Computed values

DD-PBE0 on HSE06 geometries gives the Rh interstitial in corundum (alumina) (charge +1, spin 1, about S6 symmetry, nucleus: Al with 6 O at 1.83 to 1.98 Å, 3.7 Å from the atom with the most spin, mean of 6 alike) (remark: the isotropic part lacks core polarization) an isotropic component of the aluminum-27 hyperfine interaction of 2.76 MHz and a ²⁷Al anisotropic hyperfine constant b (A∥ = a + 2b) of 0.54 MHz.
DD-PBE0 on HSE06 geometries gives substitutional Fe on the Al site in aluminum nitride (AlN) (charge -1, spin 2, about Cs symmetry, nucleus: Al with 4 N at 1.84 to 1.91 Å, 3.13 Å from the atom with the most spin, mean of 2 alike) (remark: the isotropic part lacks core polarization) an isotropic component of the aluminum-27 hyperfine interaction of 1.58 MHz and a ²⁷Al anisotropic hyperfine constant b (A∥ = a + 2b) of 0.59 MHz.